Calculated properties

Formula & Space group & System & Functional & Remark & Result & lab value \\
\hline
ZnSiSb$_{2}$ & I$\bar{4}$2d, #122 & - & PBEsol & doubtful & average electronic part of the relative permittivity 17.50; mean long-wavelength refractive index 4.183 & - \\
Mg4Se3Te & Cm & +0.5% uniaxial strain along [010] & PBEsol+D3(BJ)-ATM & - & average electronic part of the relative permittivity 5.027; mean long-wavelength refractive index 2.242 & - \\
KRbCdFCl$_{3}$ & Imm2, #44 & - & r²SCAN+D3(BJ) & - & average electronic part of the relative permittivity 2.580; mean long-wavelength refractive index 1.606 & - \\
Rb$_{2}$I$_{2}$Br$_{3}$Cl & R3m, #160 & - & SG4 & - & average electronic part of the relative permittivity 3.641; mean long-wavelength refractive index 1.908; n$_{e}$ − n$_{o}$ 0.573 & - \\
Sr$_{2}$HgF$_{6}$ & Immm, #71 & - & r2SCAN & - & average electronic part of the relative permittivity 2.490; mean long-wavelength refractive index 1.578 & - \\
Al4S4TeSe & Imm2 & - & r2SCAN & - & average electronic part of the relative permittivity 4.671; mean long-wavelength refractive index 2.161 & - \\
Na2CdSnSe3S & P1 & - & PBEsol & - & average electronic part of the relative permittivity 5.320; mean long-wavelength refractive index 2.307 & - \\
Ga4CO4 & I-4 & - & LDA & - & average electronic part of the relative permittivity 4.415; mean long-wavelength refractive index 2.101; n$_{e}$ − n$_{o}$ 0.049 & - \\
YHSSe & P2$_{1}$/m, #11 & - & PBEsol & - & average electronic part of the relative permittivity 6.757; mean long-wavelength refractive index 2.599 & - \\
Li2Ba2ZrSeS4 & C2/m & - & r2SCAN & doubtful & average electronic part of the relative permittivity 5.378; mean long-wavelength refractive index 2.319 & - \\
Sc$_{2}$S$_{2}$Te & Immm, #71 & - & PBEsol & doubtful & average electronic part of the relative permittivity 11.25; mean long-wavelength refractive index 3.353 & - \\
B2Al2PAs3 & Cm & - & PBEsol & doubtful & average electronic part of the relative permittivity 10.84; mean long-wavelength refractive index 3.293 & - \\
AuScO$_{2}$ & R$\bar{3}$m, #166 & - & r2SCAN & - & average electronic part of the relative permittivity 6.625; mean long-wavelength refractive index 2.574 & - \\
Sr$_{2}$LuBiO$_{6}$ & Fm$\bar{3}$m, #225 & - & LDA & - & average electronic part of the relative permittivity 4.665; mean long-wavelength refractive index 2.160; n$_{e}$ − n$_{o}$ 0.000 & - \\
rock-salt CaO & Fm-3m & - & r2SCAN & - & average electronic part of the relative permittivity 3.522; mean long-wavelength refractive index 1.877; n$_{e}$ − n$_{o}$ 0.000 & electronic permittivity = 3.28 (square of refractive index, labelled sodium D line), refractive index = 1.804 (long-wavelength limit, n infinity) \\
Sr$_{3}$Sc$_{4}$O$_{9}$ & R$\bar{3}$m, #166 & - & PBEsol & - & average electronic part of the relative permittivity 4.431; mean long-wavelength refractive index 2.105; n$_{e}$ − n$_{o}$ 0.086 & - \\
MgZn2SSe2 & Imm2 & - & PBEsol & - & average electronic part of the relative permittivity 6.070; mean long-wavelength refractive index 2.464 & - \\
K$_{2}$Na$_{2}$MgZn$_{3}$P$_{4}$ & Fmm2, #42 & - & PBEsol & doubtful & average electronic part of the relative permittivity 8.338; mean long-wavelength refractive index 2.888 & - \\
gittinsite (CaZrSi$_{2}$O$_{7}$) & - & - & LDA & - & average electronic part of the relative permittivity 3.399; mean long-wavelength refractive index 1.844 & refractive index = 1.736 (gittinsite, at 589 nm) \\
Ca2AlTaO6 & Fm-3m & - & r²SCAN+D3(BJ) & - & average electronic part of the relative permittivity 4.026; mean long-wavelength refractive index 2.006; n$_{e}$ − n$_{o}$ 0.000 & - \\
In2Al3As5 & I-4m2 & on the lattice of Ga2Al3As5 & PBEsol & doubtful & average electronic part of the relative permittivity 10.49; mean long-wavelength refractive index 3.239 & - \\
CsSrInBr6 & P312 & - & PBEsol+D3(BJ) & - & average electronic part of the relative permittivity 2.837; mean long-wavelength refractive index 1.684; n$_{e}$ − n$_{o}$ -0.092 & - \\
ScNiAs & F$\bar{4}$3m, #216 & - & PBEsol & doubtful & average electronic part of the relative permittivity 17.42; mean long-wavelength refractive index 4.174 & - \\
SrZnO2 & Pnma & - & r²SCAN+D4 & - & average electronic part of the relative permittivity 3.879; mean long-wavelength refractive index 1.970 & - \\